DFT results

Formula  Symmetry  Case  measured  Functional  Result
tantalum(III) nitride  P6<sub>3</sub>/mmc  -  TaN (ε, hexagonal, P-62m): band gap = 0 eV (a metal, no gap)  HSE06  calculated band gap 0.00 eV
Ca<sub>2</sub>Al<sub>3</sub>SnGe<sub>4</sub>  Cm  -  -  HSE06  density of states within about 0.4 eV of the Fermi level 0.186 states/eV per atom
ScInAl<sub>2</sub>N<sub>4</sub>  R-3m  external pressure of 2.5 GPa  -  r2SCAN  lowest optical phonon at the zone centre (negative if imaginary) 122.6 cm⁻¹; lattice thermal conductivity across the c axis at 300 K 14.77 W/(m K)
ordered MgS<sub>0.5</sub>Se<sub>0.5</sub>  I-42d  ε<sub>biax</sub> = -1% in the (001) plane  -  r2SCAN  lattice constant a 5.740 Å; lattice constant c 11.73 Å; density 2.744 g/cm³; mean distance to the nearest neighbour 2.478 Å; shortest distance from Mg to its first shell of neighbours 2.452 Å; longest distance from Mg to its first shell of neighbours 2.557 Å